Simulation summary

With optB88-vdW//r²SCAN+rVV10, we obtain for the reaction [C4H6O2]H* + RuO4 → [C4H6O2]ORuO2(OH)* at a full inhibitor layer of butanoic acid (bound by nPrCOOH + OH* → C4H7O2* + H2O; 3.4 per nm²) on amorphous SiO₂ with 4.1 OH/nm² (1.45 nm² cell) (remark: not checked against measurements; one patch of a glass that a learned potential made; the slab has a lower form) an apparent activation energy relative to the separated reactants of 0.50 eV, an activation barrier from the adsorbed state of 1.10 eV and a reaction energy before product desorption, relative to the separated reactants of -1.25 eV.
Calculations on the reaction [CH2O3S]H* + RuO4 → [CH2O3S]ORuO2(OH)* at a full inhibitor layer of methanesulfonic acid (bound by MeSO3H → CH3SO3* + ½ H2; 5.7 per nm²) on bare Ru(0001) (1.57 nm² cell, gas at 10 Pa) with transition-state theory on r²SCAN+rVV10 (remark: not checked against measurements; each molecule is taken to wait as the bound ion; with estimated vibrations) yield a lg(k_rev/s⁻¹), T = 250 °C of -3.4 and a log10 of the reactive sticking probability at 250 °C of -1.9.
With ωB97M(2)//PBE0-D3(BJ), we obtain for the gas-phase reaction AsCl2Br → AsCl2 + Br a bond dissociation enthalpy (BDE) at 298 K of 250.5 kJ mol⁻¹.
Calculations on the gas-phase reaction BMe → B + Me with PBE0-D3(BJ) yield a B-L bond length in the reactant (L = leaving ligand, bound through C) of 1.530 Å, a cumulative Wiberg-Mayer bond order of the leaving ligand to the remaining fragment of 1.16, a relaxed stretching force constant of the bond being broken of 381 N/m, a sum of Bader atomic charges over the leaving ligand in the reactant of -0.74 e and a bond snapping energy (electronic, unrelaxed fragments) of 424 kJ mol⁻¹.
With ωB97X-D3(BJ), we obtain for the protonolysis reaction WCl₆(g) + HCOOH(g) → W(HCOO)Cl₅(g) + HCl(g) a W-O distance (new bond, first product) of 1.86 Å, a Mayer bond order (MBO) of the newly formed W–O bond in the first product of 1.15, a q_Hirshfeld(W) in product 1 of 0.63 e, a H-Cl distance (new bond, second product) of 1.28 Å and a Mayer bond order between the newly bonded H and Cl atoms in the second product of 0.99.
Calculations on Zn on As's site in As2Se3 (C2/m) (on the 4i site with 6 Se neighbours at a mean 2.68 Å, in the growth that favours it most, with chemical potentials relative to the elements of -1.66 eV for Zn and -0.31 eV for As) with r²SCAN+rVV10 with HSE06 band edges (remark: not checked against measurements) yield a formation energy in the +1 charge state with the Fermi level at the valence band maximum of 1.39 eV, a formation energy in the -1 charge state with the Fermi level at the valence band maximum of 0.92 eV and a formation energy (EF = Eg/2) of 0.39 eV.
With optB88-vdW//r²SCAN+rVV10, we obtain for bis(ethylcyclopentadienyl)ruthenium adsorbed on a full inhibitor layer of butylphosphonic acid (bound by BuPO3H2 + OH* → PC4H10O3* + H2O; 5.4 per nm²) on amorphous Al₂O₃ with 7.2 OH/nm² (1.11 nm² cell) (remark: not checked against measurements; one patch of a glass that a learned potential made; the reference layer relaxed to a lower form; the slab has a lower form) an energy of molecular adsorption, with negative values meaning bound of -0.99 eV.
Calculations on the gas-phase reaction SnCl3(OSiH3) → SnCl3 + OSiH3 with a collision-limit estimate on r²SCAN-D4//PBE0-D3(BJ) (remark: not checked against measurements) yield an upper-bound log10 k(p→∞) at 200 °C, with k in s⁻¹ of -19.6, an upper-bound log10 k(p→∞) at 300 °C, with k in s⁻¹ of -12.9 and an upper-bound log10 k(p→∞) at 400 °C, with k in s⁻¹ of -8.2.
With r²SCAN+rVV10 on rescaled PBEsol geometries, we obtain for the A-type step on the (111) surface of copper (Cu) (Fm3̄m) (unreconstructed, one layer high, from the vicinal (223) surface with terraces 10.2 Å wide) (remark: this method missed its lab check) a formation energy per step-edge period of 320 meV and a step line energy of 126.7 meV/Å.
Calculations on the reaction PhPO3H2 → C6H6O3P* + H* (by C-H scission; PhPO3H2 = phenylphosphonic acid) on bare Mo(110) (1.12 nm² cell) with r²SCAN+rVV10 yield a dTS(C–H) of the bond cleaved in the reaction of 1.68 Å and a lower limit on the imaginary-mode wavenumber at the TS of 1081 cm-1.
With harmonic transition-state theory on optB88-vdW//rev-vdW-DF2, we obtain for the dissociation of Ta(CH₃)₃Cl* into Ta(CH₃)₃* and Cl* on N-terminated ε-TaN(101̄1) (remark: the same calculation in rev-vdW-DF2 missed its lab check on barriers) a log10 of the forward rate coefficient in s⁻¹ at 200 °C of 10.5, a log10 of the forward rate coefficient in s⁻¹ at 300 °C of 10.8, a log10 of the forward rate coefficient in s⁻¹ at 400 °C of 11.0 and a base-10 logarithm of the per-site reverse rate constant in s⁻¹ at 300 °C and unit coverages of 5.5.
Calculations on a single O-for-Ta substitution 0.8 Å under the terminating Si plane of TaSi₂(101̄2) (O relaxes off the site) with r²SCAN+rVV10 on rescaled rev-vdW-DF2 geometries (remark: the same calculation in rev-vdW-DF2 missed its lab check on pure metals; a host atom moved far off its site; metastable, as a structure with a displaced host atom lies lower) yield an O-for-Ta substitutional energy with μ(O) = E(H₂O, gas) − E(H₂, gas) and μ(Ta) = E(solid Ta) per atom of 1.84 eV and a segregation energy E_seg with respect to the same type of site at a depth of 4.2 Å (negative if this site is favoured) of -2.37 eV.